DFT results

Al2PAs in R3m, (11-20) surface, 6.0 Å film
functional: DFT (LDA)
remark: doubtful: it includes the strain energy of another functional's geometry
surface formation energy: 1.0 J/m^2

ordered Hf0.5Zr0.5N in P4/mmm, (110) face, 6.9 Å film
functional: SevenNet-0 (machine-learned potential)
surface formation energy: 1.3 J/m^2

NbCu in P63/mmc, (10-10) face, 10.3 Å film
functional: DFT-PBE
remark: doubtful: it includes the strain energy of another functional's geometry
surface formation energy: 1.4 J/m^2

Co2AsI in P-6m2, (11-20) surface, 10.8 Å film
functional: DFT-PBE
remark: doubtful: it includes the strain energy of another functional's geometry
surface formation energy: 0.3 J/m^2

Pd2InAs in Pmn21, (100) face, 5.3 Å film
functional: DFT-PBEsol
remark: doubtful: it includes the strain energy of another functional's geometry
surface formation energy: 1.3 J/m^2

Na2MnN2 in P-3m1, (11-20) face, 5.9 Å film
functional: DFT-PBEsol
remark: doubtful
surface formation energy: -0.1 J/m^2

L12 MnPt3 in Pm-3m, (111) face, 8.9 Å film
functional: DFT-PBE
remark: doubtful: it includes the strain energy of another functional's geometry
surface formation energy: 1.6 J/m^2

CsCl-type cesium iodide in Pm-3m, (110) face, 9.6 Å film
functional: DFT (LDA)
remark: doubtful: it includes the strain energy of another functional's geometry
surface formation energy: 0.2 J/m^2

ordered Rb0.5K0.5Cl in R-3m, (11-20) face, 9.0 Å film
functional: DFT-PBEsol
surface formation energy: 0.3 J/m^2

Ta5NbC6 in C2/m, (100) face, 9.4 Å film
functional: PET-OMAD-S (machine-learned potential)
surface formation energy: 3.5 J/m^2

Al2SeS in Pmn21, (100) surface, 9.4 Å film
functional: DFT-r2SCAN
remark: doubtful: it includes the strain energy of another functional's geometry
surface formation energy: 0.7 J/m^2

alpha-copper indium diselenide, (110) face, 6.2 Å film
functional: PET-OMat-S (machine-learned potential)
surface formation energy: 0.3 J/m^2

Ru3Ag in P4/mmm, (110) surface, 3.8 Å film
functional: DFT-PBE
remark: doubtful: it includes the strain energy of another functional's geometry
surface formation energy: 2.2 J/m^2

ZnBi in Pbca, (001) face, 12.3 Å film
functional: DFT (LDA)
surface formation energy: 0.3 J/m^2

ilmenite nickel titanate, (0001) face, 4.6 Å film
functional: rigid-ion Morse (force field)
surface formation energy: 2.4 J/m^2

TiIrSi2 in Pmn21, (100) face, 3.9 Å film
functional: DFT-PBEsol
surface formation energy: 1.7 J/m^2

3C-silver, (111) face, 9.6 Å film
functional: PET-MAD-S 1.6 (machine-learned potential)
surface formation energy: 0.9 J/m^2
measured: Ag (Fm-3m): mean surface energy = 1.14 J/m² (crystal-vapour)

CoWP in Pnma, (010) surface, 7.5 Å film
functional: DFT-r2SCAN
remark: doubtful: it includes the strain energy of another functional's geometry
surface formation energy: 2.6 J/m^2

WGeSi in Cm, (010) face, 9.2 Å film
functional: MACE-MPA-0 (machine-learned potential)
surface formation energy: 1.5 J/m^2

chalcopyrite magnesium silicon nitride, (110) face, 6.5 Å film
functional: DFT-r2SCAN
remark: doubtful: it includes the strain energy of another functional's geometry
surface formation energy: 2.2 J/m^2

HfNi2Si2 in I4/mmm, (100) face, 5.6 Å film
functional: DFT-PBEsol
surface formation energy: 2.5 J/m^2

ordered NiGe0.5Si0.5 in Pmn21, (010) face, 10.7 Å film
functional: DFT (LDA)
remark: doubtful: it includes the strain energy of another functional's geometry
surface formation energy: 2.2 J/m^2

PtNiAl3 in P3m1, (11-20) face, 6.2 Å film
functional: DFT-PBEsol
surface formation energy: 1.7 J/m^2

TaNbN in P4/nmm, (100) face, 7.8 Å film
functional: DFT-PBE
surface formation energy: 2.4 J/m^2